TlBiS4 (Pcca), temperature: 900, bands: hse06, carriers: electrons, doping: 19 / AMSET without the carriers' screening of phonons (r2SCAN's bands fitted to HSE06's, with spin-orbit coupling) / AMSET-calculated electron mobility μe at 900 K 12 cm²/(V s) / μe (AMSET, 900 K, second-best axis) 12 cm²/(V s) / ratio of POP to total scattering rate for electrons in the pristine crystal at T = 900 K 97 % / Fröhlich scattering rate for electrons in the pristine material at 900 K 306.0 per ps / μe (n = 10¹⁹ cm⁻³, 900 K, AMSET) 11 cm²/(V s) / AMSET n-type conductivity at 900 K for n = 10¹⁹ cm⁻³ 19 S/cm